Calculated properties

According to rSCAN, TaRh (P4/nmm) (remark: doubtful: it includes the strain energy of another functional's geometry) has a formation energy of -0.45 eV/atom.
At the LAK level, Cu7In (Fm-3m) (remark: doubtful: it includes the strain energy of another functional's geometry) shows a formation energy of 0.07 eV/atom.
At the DFT (LDA) level, Cd2HgSnTe4 (P1) shows a formation energy of -0.19 eV/atom.
According to PET-MAD-S 1.6+D3(BJ) (machine-learned potential), Rb2LiNF6 (Fm-3m) has a formation energy of -1.76 eV/atom.
At the DFT (r2SCAN) level, Pb2RuTaO6 (P4/mmm) shows a formation energy of -1.85 eV/atom.
At the DFT (r2SCAN) level, Ta2MnPt9 (P4/mmm) shows a formation energy of -0.69 eV/atom.
According to RPA@r²SCAN, RbKHgTe (F-43m) (remark: doubtful: it includes the strain energy of another functional's geometry) has a formation energy of -0.90 eV/atom.
At the DFT-PBEsol level, MgNi5Al2 (I4/mmm) shows a formation energy of -0.39 eV/atom.
According to PBEsol+D3(BJ), C6H17BiN2O5 (P-1) (remark: doubtful: it includes the strain energy of another functional's geometry) has a formation energy of -0.42 eV/atom.
According to DFT-PBEsol, TaNbSe5 (Pm) has a formation energy of -0.38 eV/atom.
According to DFT (LDA), Ta3Ru4Zn (R-3m) (remark: doubtful: it includes the strain energy of another functional's geometry) has a formation energy of -0.36 eV/atom.
According to vdW-DF, Ti3Ru (P4/mmm) (remark: doubtful: it includes the strain energy of another functional's geometry) has a formation energy of -0.36 eV/atom.
At the PET-OMat-S+D3(BJ) (machine-learned potential) level, Ga3TeSe2 (C2/m) shows a formation energy of -0.45 eV/atom.
According to DFT (r2SCAN), W5TiNi2 (P-4m2) has a formation energy of 0.10 eV/atom.
According to PET-OMAD-S (machine-learned potential), TaNb2WSe8 (Imm2) (remark: doubtful: it includes the strain energy of another functional's geometry) has a formation energy of -0.80 eV/atom.
At the rVV10 level, C6H8Br2N2Ni (P2/c) shows a formation energy of -0.25 eV/atom.
At the DFT (LDA) level, NiCu5 (P2/m) (remark: doubtful: it includes the strain energy of another functional's geometry) shows a formation energy of 0.00 eV/atom.
At the DFT (LDA) level, CaSn2Bi2 (R-3m) shows a formation energy of -0.32 eV/atom.
According to PET-OMat-S (machine-learned potential), In7N2P5 (I-4m2) has a formation energy of -0.06 eV/atom.
According to DFT-PBEsol, CaPuO4 (R-3m) has a formation energy of -2.92 eV/atom.
According to SevenNet-0 (machine-learned potential), HfZrNi2Ge2 (Pmn21) has a formation energy of -0.78 eV/atom.
According to DFT-PBEsol, Ti3SnO8 (Immm) has a formation energy of -2.74 eV/atom.
According to hybrid DFT (HSE06), Pd8Mn (I4/mmm) has a formation energy of -0.30 eV/atom.
At the hybrid DFT (HSE06) level, BeCdGeO4 (I-4) shows a formation energy of -1.94 eV/atom.